First-principles data

Ag1 Ca5 Pd4 (space group P4/mmm), (101) surface plane, 3.4-Å-thick slab; HSE06 hybrid DFT (remark: doubtful: it includes the strain energy of another functional's geometry); surface energy σ 0.9 J m-2